| Compound | Space group | Functional | N(EF) [per eV per atom] |
|---|---|---|---|
| orthorhombic La2PtIn | Cmcm | DFT-r2SCAN | 0.80 |